Calculated properties

| crystal | symmetry | system | theory | remark | result |
|---|---|---|---|---|---|
| monoclinic BaMgIn11(001) slab | C2/m | half a plane of BaIn2 termination above 2 In | r²SCAN | - | tensile surface stress averaged over directions 0.2 N/m |
| Ni4TiGeO8 | F-43m | (111) surface, ending in half a plane of Ni over 4 O and Ti, from the bulk band edges | r2SCAN+U | - | electron affinity 1.9 eV |
| cubic Li3TlTiS4 | P-43m | Eu_Li defect, Δμ at the growth limit of lowest defect ΔH_f | r2SCAN+rVV10 with HSE06 band edges | - | formation energy with Fermi level in mid gap 1.12 eV |
| orthorhombic Y6PdTe2(001) slab | Pnma | Te termination above Y and Y | r2SCAN+rVV10 | - | surface energy 1.0 J/m² |
| tetragonal BaTiO3 | P4mm | Ru_Ba defect | HSE | further charges may be stable; By its imaginary polar vibration the perfect crystal would distort at 0 K, and these numbers are for the undistorted form | transition level above valence band (+4/+2) 1.12 eV; transition level below conduction band (+4/+2) 2.23 eV; transition level above valence band (+2/+1) 1.79 eV; transition level below conduction band (+2/+1) 1.56 eV; transition level above valence band (+1/0) 2.22 eV; transition level below conduction band (+1/0) 1.13 eV |
| monoclinic Ga2O3 | - | Ti_Ga-C_O complex | HSE | C_O–Ti_Ga(+6) has rearranged away from the named sites; C_O–Ti_Ga(+6) may not be converged; the host may rearrange around C_O–Ti_Ga(+6); C_O(+5) may not be converged | binding energy (positive if they attract) (Fermi level at the host's own trapped hole's level) -1.39 eV |
| Nb1.5V1.5B2 | P4/mbm | random mixed crystal | r²SCAN | - | volume 11 Å³ per atom |
| BN | F-43m | C on B's site next to a vacancy of B | HSE | v_B(-3) may not be converged | binding energy (positive if they attract) (Fermi level at the conduction band's bottom) 1.08 eV |